DFT results

Al in place of Cu at the Σ = 5 (310) symmetric tilt grain boundary (tilt axis [001]) in θ-CuAl2 (interface area per antisite atom A = 0.91 nm²) was studied in PBEsol (remark: not checked against measurements), where its E_seg at the most stable segregation site, relative to a substitutional site in bulk CuAl2 (negative if bound) equals -0.01 eV.

Si substituting for Cu at the metastable form of the coincidence interface of Al-terminated θ-CuAl2(001) with Ta-terminated WC-type TaN(0001) (substitutional at the Cu site under greatest compression, 1.08 nm² per solute, 3:15 supercell matching, rotation 15°, in-plane strain in TaN of 0.1% and -3.7%) was studied in r2SCAN (remark: not checked against measurements; an idealized interface, with no sites tried inside the TaN; the clean interface may be only metastable), where its E_seg relative to a substitutional site in bulk CuAl2 (negative if bound) equals -0.14 eV.

Within RPBE+D4, Si substituting for Cu at the coincidence interface of Al-terminated θ-CuAl2(001) with two sheets of graphene (1 solute per 1.08 nm², 3:20 surface-cell coincidence, twist 15°, graphene strain 3.5% and -0.4%) (remark: not checked against measurements; an idealized interface, with no sites tried inside the graphene) is found to have an E_seg at the most stable segregation site, relative to a substitutional site in bulk CuAl2 (negative if bound) of -0.02 eV.

Within r2SCAN, Al substituting for Cu at the coincidence interface of Al-terminated θ-CuAl2(001) with Ti(0001) (substituting for Cu 2.2 Å from the interface plane, one antisite atom per 1.08 nm², matched at 3:15 surface cells, rotated by 15°, Ti strained by 0.1% and -3.6%) (remark: not checked against measurements; an idealized interface, with no sites tried inside the Ti; the partner has distorted; the host has moments that may be an artifact; the interface was relaxed in a higher electronic state) is found to have an E_seg relative to a substitutional site in bulk CuAl2 (negative if bound) of -0.28 eV.

Cl substituting for Cu at the coincidence interface of Al-terminated θ-CuAl2(001) with TiN(001) (one solute atom per 0.72 nm², matched at 1:4 surface cells, rotated by 0°, TiN strained by 0.3% and 0.3%) was studied in r2SCAN (remark: not checked against measurements; an idealized interface, with no sites tried inside the TiN; the solute relaxes over 1 Å off that site), where its E_seg at the most stable segregation site, relative to a substitutional site in bulk CuAl2 (negative if bound) equals -1.04 eV.